DFT results

Q: What does ωB97X-D3(BJ) give for gaseous Te(OH)(OiPr)⁻ (doublet, anion of: hydroxo(isopropoxo)tellurium)?
A: The stockholder (Hirshfeld) charge on Te is -0.11 e, the Hirshfeld charge on the OH ligand is -0.39 e, the Hirshfeld partial charge of the isopropoxo ligand is -0.51 e, the Hirshfeld spin population on the Te atom is 0.77, the spin population (Hirshfeld) of the hydroxido ligand is 0.11 and the net spin on the OCH(CH₃)₂ ligand by Hirshfeld partitioning is 0.12.

Q: What does ωB97X-D3(BJ) give for gaseous TeF4 (name: tellurium tetrafluoride)?
A: The stockholder (Hirshfeld) charge on Te is 0.86 e, the algebraically smallest Hirshfeld charge of an individual fluorine atom is -0.26 e and the most positive Hirshfeld charge on a single F atom is -0.17 e.

Task: estimate the ωB97X-D3(BJ) result for gaseous TeOBr2⁻ (doublet, anion of: dibromooxotellurium).
Answer: stockholder (Hirshfeld) charge on Te 0.34 e, stockholder (Hirshfeld) charge on O -0.42 e, q_Hirshfeld per Br atom -0.46 e, Hirshfeld spin population on the Te atom 0.58, Hirshfeld spin population on the O atom 0.35 and Hirshfeld Nα − Nβ for each Br atom 0.03

Q: What does ωB97X-D3(BJ) give for gaseous TeOF2⁻ (doublet, anion of: difluorooxotellurium)?
A: The stockholder (Hirshfeld) charge on Te is 0.30 e, the stockholder (Hirshfeld) charge on O is -0.47 e, the q_Hirshfeld per F atom is -0.41 e, the Hirshfeld spin population on the Te atom is 0.62, the Hirshfeld spin population on the O atom is 0.31 and the Hirshfeld Nα − Nβ for each F atom is 0.03.

Task: estimate the ωB97X-D3(BJ) result for gaseous Te(NH2)(NEtMe)⁺ (doublet, cation of: amido(ethylmethylamido)tellurium) (remark: the ion is at best metastable).
Answer: stockholder (Hirshfeld) charge on Te 0.57 e, amido ligand charge (Hirshfeld) 0.05 e, net Hirshfeld charge on the ethylmethylamide ligand 0.37 e, Hirshfeld spin population on the Te atom 0.41, net spin population on the amido moiety in the Hirshfeld scheme 0.02 and ethylmethylamido Hirshfeld spin population 0.57

Q: What does ωB97X-D3(BJ) give for gaseous Te(NMe2)⁻ (singlet, anion of: (dimethylamido)tellurium)?
A: The stockholder (Hirshfeld) charge on Te is -0.58 e and the partial charge of the N(CH₃)₂ ligand by Hirshfeld partitioning is -0.42 e.